DFT results

1. Ag4MnCl7 (P1): r²SCAN+U Ag 4d orbital occupancy per atom 9.8, DOS-weighted average of E − E$_{F}$ over occupied Ag 4d states -2.38 eV, Mn 3d orbital occupancy per atom 5.2, DOS-weighted average of E − E$_{F}$ over occupied Mn 3d states -3.18 eV, Cl 3p orbital occupancy per atom 5.6, DOS-weighted average of E − E$_{F}$ over occupied Cl 3p states -2.91 eV
2. RhZn$_{2}$Ga (P6$_{3}$/mmc): DFT (r2SCAN) Ga 4p orbital occupancy per atom 2.6, DOS-weighted average of E − E$_{F}$ over occupied Ga 4p states -3.70 eV
3. Sr$_{2}$AuO$_{2}$F (R-3m): DFT (r2SCAN) Au 5d orbital occupancy per atom 9.4, Au 5d-band center vs. VBM (occupied states) -2.45 eV, O 2p orbital occupancy per atom 5.2, O 2p-band center vs. VBM (occupied states) -2.09 eV, F 2p orbital occupancy per atom 5.8, F 2p-band center vs. VBM (occupied states) -4.43 eV
4. ordered Sr$_{0.25}$Ca$_{0.75}$Ag$_{2}$ (R3m): DFT (r2SCAN) Ag 4d orbital occupancy per atom 9.9, DOS-weighted average of E − E$_{F}$ over occupied Ag 4d states -4.93 eV
5. Na$_{2}$Tl$_{2}$IrO$_{6}$ (C2/m): DFT (r2SCAN) O 2p orbital occupancy per atom 4.9, DOS-weighted average of E − E$_{F}$ over occupied O 2p states -3.68 eV
6. C5H11N2O5P (P-1): r²SCAN+rVV10 C 2p orbital occupancy per atom 2.8, C 2p-band center vs. VBM (occupied states) -5.19 eV, H 1s orbital occupancy per atom 0.5, H 1s-band center vs. VBM (occupied states) -6.95 eV, P 3p orbital occupancy per atom 1.1, P 3p-band center vs. VBM (occupied states) -5.96 eV
7. La$_{3}$Ag$_{3}$Au (Imm2): DFT (r2SCAN) La 5d orbital occupancy per atom 2.2, DOS-weighted average of E − E$_{F}$ over occupied La 5d states -1.75 eV, La 4f orbital occupancy per atom 0.1, DOS-weighted average of E − E$_{F}$ over occupied La 4f states -1.80 eV, Ag 4d orbital occupancy per atom 9.7, DOS-weighted average of E − E$_{F}$ over occupied Ag 4d states -5.11 eV
8. Cu[B(OH)4]Cl (P4/n): r²SCAN+U O 2p orbital occupancy per atom 5.0, O 2p-band center vs. VBM (occupied states) -4.17 eV, Cl 3p orbital occupancy per atom 5.7, Cl 3p-band center vs. VBM (occupied states) -1.06 eV
9. Ba$_{3}$SrN$_{2}$F$_{2}$ (Cm): DFT (r2SCAN) Ba 5p orbital occupancy per atom 5.9, Ba 5p-band center vs. VBM (occupied states) -12.39 eV, N 2p orbital occupancy per atom 4.8, N 2p-band center vs. VBM (occupied states) -0.32 eV, F 2p orbital occupancy per atom 5.8, F 2p-band center vs. VBM (occupied states) -5.62 eV
10. double perovskite Ba$_{2}$LuReO$_{6}$: DFT (r2SCAN) Re 5d orbital occupancy per atom 4.3, DOS-weighted average of E − E$_{F}$ over occupied Re 5d states -4.96 eV, O 2p orbital occupancy per atom 5.0, DOS-weighted average of E − E$_{F}$ over occupied O 2p states -4.48 eV
11. V3PdPt12 (P4/mmm): DFT (r2SCAN) V 3d orbital occupancy per atom 3.7, DOS-weighted average of E − E$_{F}$ over occupied V 3d states -2.29 eV, Pd 4d orbital occupancy per atom 9.2, DOS-weighted average of E − E$_{F}$ over occupied Pd 4d states -2.64 eV, Pt 5d orbital occupancy per atom 8.9, DOS-weighted average of E − E$_{F}$ over occupied Pt 5d states -3.78 eV
12. K$_{7}$O$_{2}$IBr$_{2}$ (I4/mmm): r²SCAN+rVV10 Br 4p orbital occupancy per atom 5.7, Br 4p-band center vs. VBM (occupied states) -4.04 eV